Within r²SCAN + Landauer transport, interstitial O at the asymmetric 48.9° grain boundary (1 -4 0)/(-10 -2 7) (Σ51) in bcc Mo (site ranked 36 of 121 from the most stable by a learned potential, 0.81 solute atoms per nm²) (remark: this method missed its lab check on pure metals' clean boundaries) is found to have a specific resistance added to the clean boundary's of 0.049 fΩ m², a specific resistance of 1.07 fΩ m², a mean electron reflection probability (incident from the (1 -4 0) grain) of 57.5 %, a mean electron reflection probability (incident from the (-10 -2 7) grain) of 55.4 % and a Landauer conductance per area of 0.5285 ×10¹⁵ S/m².